Simulation summary

- CoNi4Ag3 (space group P4mm): EAM (force field) compression modulus 121 GPa
- CaWO4 (space group I41/a), +4.5% shear strain between [110] and [001]: PBEsol absorption edge at α = 10 μm⁻¹ 4.415 eV, power reflection coefficient at 589 nm 15.11 %, refractive index at 589 nm 2.272, Im(ñ) at 589 nm 0.000, refractive index at 193 nm 2.247, Im(ñ) at 193 nm 0.922 [measured: unstrained CaWO4 (scheelite, I41/a): refractive index = 1.918 (at 589 nm)]
- orthorhombic perovskite SrSnO3 (space group Pnma), strained +1.8% in shear between [001] and [010]: PBEsol average electron effective mass 0.40 m_0
- Hf2TiGeO8 (space group Cmmm): r²SCAN directionally averaged hole effective mass (harmonic mean) 1.811 m_0, Voigt–Reuss–Hill shear modulus 119.7 GPa, Hill-averaged Young's modulus 307.8 GPa, isotropic Poisson ratio (VRH) 0.286, polycrystalline longitudinal elastic wave velocity v_l 7.287 km/s
- ordered Cd0.6Mg0.4Se (space group Imm2): r2SCAN0 calculated electronic band gap 3.08 eV
- CrMo3C2N2 (space group P-6m2): PBEsol power reflection coefficient at 589 nm 56.92 %, refractive index at 589 nm 3.685, refractive index at 193 nm 2.308
- As4GeS8 (space group F-43m), at a pressure of 4.5 GPa: PBEsol+D3 directionally averaged hole effective mass (harmonic mean) 0.561 m_0, median ħω of optical transitions 3.502 eV
- double perovskite Cs2NaInBr6: HSE06 average electron effective mass 0.34 m_0